Computed values

WC run on MnP [Pnma], (100) surface, 5.1 Å film finished: magnetic moment per atom = 1.1 μB/atom
DFT (PBEsol) run on (110)-oriented L10 FeNi surface, 3.5 Å film finished: magnetic moment per atom = 1.8 μB/atom
DFT (PBEsol) run on (110)-oriented Co2FeNi3 surface [P4mm], 5.2 Å film finished: magnetic moment per atom = 1.4 μB/atom
revPBE run on (010)-oriented AgCoCu3 surface [Imm2], 7.2 Å film finished: magnetic moment per atom = 0.3 μB/atom
DFT (PBE) run on Mn2AlAs [P21] finished: magnetic moment per atom = 1.0 μB/atom
revPBE run on Na2MnCl4 [Pbam], (010) surface, 17.6 Å film finished: magnetic moment per atom = 0.7 μB/atom
DFT (PBEsol) run on NiP2O6 [P-31m] (remark: not the ground state) finished: magnetic moment per atom = 0.2 μB/atom
DFT-LDA run on (111)-oriented Cu3Au-type Ni3Pt surface, 4.2 Å film finished: magnetic moment per atom = 0.6 μB/atom
DFT (PBE) run on 1T-VTe2 [P-3m1], sheet, 3 layers finished: magnetic moment per atom = 0.2 μB/atom
r2SCAN meta-GGA run on Ni2O4Zn [I41/a] finished: magnetic moment per atom = 0.3 μB/atom
revPBE run on CoFe2Ni [P4/mmm] finished: magnetic moment per atom = 2.0 μB/atom
DFT (PBE) run on (11-20)-oriented CoCu surface [R-3m], 7.4 Å film finished: magnetic moment per atom = 0.8 μB/atom
DFT-LDA run on (010)-oriented CoFe3NiPd surface [Amm2], 5.3 Å film finished: magnetic moment per atom = 1.8 μB/atom
PBE+rVV10L run on ordered FeSn0.125Ge0.125Si0.75 [R3] finished: magnetic moment per atom = 0.5 μB/atom
rev-vdW-DF2 run on Mn2P2As3Cl3 [P31m], sheet, 1 layer finished: magnetic moment per atom = 0.8 μB/atom
DFT (PBE) run on Co3Ag [I4/mmm] finished: magnetic moment per atom = 1.3 μB/atom
DFT (PBEsol) run on Fe3Sn, (0001)-cut slab, about 8 Å thick, with Re for the outermost Sn (remark: doubtful) finished: magnetic moment per atom = 1.3 μB/atom
BLYP run on SiTiY [P4/nmm] finished: magnetic moment per atom = 0.0 μB/atom
DFT-LDA run on iron palladium (FePd) [R-3m], (11-20)-oriented surface, 8.0 Å film finished: magnetic moment per atom = 1.6 μB/atom
DFT (PBE) run on CrBr2Cl, sheet finished: magnetic moment per atom = 0.8 μB/atom
DFT (PBE) run on (010)-oriented Co9Cu surface [Amm2], 6.3 Å film finished: magnetic moment per atom = 1.6 μB/atom
DFT (PBE) run on B2 CoFe [Pm-3m] finished: magnetic moment per atom = 2.3 μB/atom; vs lab value: saturation moment per atom = 2.4 μB (nearly complete atomic order)
LDA (VWN) run on MnBi2Te4 [R-3m], sheet, 2 layers finished: magnetic moment per atom = 0.7 μB/atom
HSE06@PBE run on Cl6Li2Re [R-3] finished: magnetic moment per atom = 0.3 μB/atom
DFT (PBEsol) run on (110)-oriented rock-salt gadolinium monosulfide surface, 3.9 Å film (remark: not the ground state) finished: magnetic moment per atom = 3.7 μB/atom
DFT-LDA run on dicobalt boride (Co2B) [I4/mcm], (101)-oriented surface, 6.4 Å film finished: magnetic moment per atom = 0.6 μB/atom
DFT (PBE) run on CuF4Zn [I4/mcm] finished: magnetic moment per atom = 0.2 μB/atom
DFT (PBEsol) run on Au3Cr [Pm-3m] finished: magnetic moment per atom = 1.1 μB/atom
LDA (VWN) run on FePtNi2 [Pmmm], (110) surface, 8.4 Å film finished: magnetic moment per atom = 1.1 μB/atom
DFT (PBEsol) run on (10-10)-oriented PtSiV surface [P63/mmc], 10.9 Å film finished: magnetic moment per atom = 0.1 μB/atom
DFT (PBEsol) run on VNbO4 [P21/c], (010) surface, 9.4 Å film finished: magnetic moment per atom = 0.3 μB/atom
DFT (PBE) run on MnRh [Pm-3m] finished: magnetic moment per atom = 2.0 μB/atom